Computed values

Calculations on the (100) facet of ordered In0.8Al0.2As (space group No. 119) (6.4-Å-thick slab) with r2SCAN (remark: doubtful: it includes the strain energy of another functional's geometry) yield a γ_surf of 0.67 J m⁻².

With WC, we obtain for the (11-20) surface of KCaCO3F (space group P-6m2) (12.9 Å film) (remark: doubtful: it includes the strain energy of another functional's geometry) a γ_surf of 0.53 J m⁻².

With optB86b-vdW, we obtain for the (10-11) surface of rhombohedral Bi (space group R-3m) (11.3 Å film) (remark: doubtful: it includes the strain energy of another functional's geometry) a γ_surf of 0.47 J m⁻². When Bi (phase not stated) is measured, the mean surface energy is 0.55 J/m² (523 K, approximate value).

Calculations on the (010) surface of In3AsSb2 (space group Imm2) (6.8 Å film) with PBE yield a γ_surf of 0.39 J m⁻².

Calculations on the (100) facet of CeRuPO (space group No. 129) (6.0-Å-thick slab) with PBEsol yield a γ_surf of 1.79 J m⁻².

Calculations on the (100) facet of ordered Zr0.5Ti0.5Si (space group No. 31) (5.6-Å-thick slab) with WC (remark: doubtful: it includes the strain energy of another functional's geometry) yield a γ_surf of 2.04 J m⁻².

With EAM (force field), we obtain for the (101) surface of Mo2Co (space group I4/mcm) (5.5 Å film) a γ_surf of 2.26 J m⁻².

Calculations on the (010) facet of ordered W0.5Mo0.5 (space group No. 65) (9.0-Å-thick slab) with EAM (force field) yield a γ_surf of 2.36 J m⁻².

With PW91, we obtain for the (100) surface of rutile SnO2 (space group P42/mnm) (9.5 Å film) (remark: doubtful: it includes the strain energy of another functional's geometry) a γ_surf of 1.08 J m⁻².

Calculations on the (110) facet of SnSi2 (space group No. 141) (3.5-Å-thick slab) with LDA yield a γ_surf of 1.04 J m⁻².

With MACE-MPA-0+D3(BJ) (machine-learned potential), we obtain for the (11-20) surface of LaLuO3 (space group P3m1) (3.8 Å film) a γ_surf of 1.31 J m⁻².

Calculations on the (110) surface of RuPt4 (space group I4/mmm) (7.8 Å film) with PBEsol (remark: doubtful: it includes the strain energy of another functional's geometry) yield a γ_surf of 2.48 J m⁻².

Calculations on the (010) facet of PbSi2Ge3 (space group No. 44) (18.4-Å-thick slab) with MACE-MPA-0 (machine-learned potential) yield a γ_surf of 0.82 J m⁻².

With PBE, we obtain for the (11-20) facet of MgHgSeTe (space group No. 160) (8.9-Å-thick slab) (remark: doubtful: it includes the strain energy of another functional's geometry) a γ_surf of 0.24 J m⁻².

With PBE, we obtain for the (010) surface of TiSiO4 (space group Cmmm) (6.4 Å film) a γ_surf of 0.67 J m⁻².

With PET-OMAD-S (machine-learned potential), we obtain for the (111) facet of AuGa2 (space group No. 225) (7.0-Å-thick slab) a γ_surf of 0.65 J m⁻².

With PBEsol, we obtain for the (110) surface of TiGeSi (space group F222) (8.5 Å film) (remark: doubtful: it includes the strain energy of another functional's geometry) a γ_surf of 2.09 J m⁻².

With rigid-ion Morse (force field), we obtain for the (001) facet of θ-Al2O3 (21.7-Å-thick slab) a γ_surf of 2.48 J m⁻². Measurements on Al2O3 (phase not stated) find a mean surface energy of 0.905 J/m² (face).

With Tersoff (force field), we obtain for the (11-20) facet of wurtzite ZnO (space group No. 186) (9.9-Å-thick slab) a γ_surf of 0.64 J m⁻².

With PBEsol, we obtain for the (100) facet of Ti3MoSi2C6 (space group No. 5) (4.8-Å-thick slab) a γ_surf of 1.66 J m⁻².

With PET-MAD-S 1.6 (machine-learned potential), we obtain for the (11-20) facet of ordered GaP0.6As0.4 (space group No. 160) (7.9-Å-thick slab) a γ_surf of 0.77 J m⁻².

Calculations on the (11-20) facet of ordered InP0.5Sb0.5 (space group No. 160) (6.6-Å-thick slab) with PET-OMAD-S (machine-learned potential) yield a γ_surf of 0.49 J m⁻².

Calculations on the (100) facet of YRu2Si2 (space group No. 139) (4.1-Å-thick slab) with PET-OMat-S (machine-learned potential) yield a γ_surf of 2.13 J m⁻².

Calculations on the (0001) surface of ScInO3 (space group R-3) (14.4 Å film) with LDA (remark: doubtful: it includes the strain energy of another functional's geometry) yield a γ_surf of 1.46 J m⁻².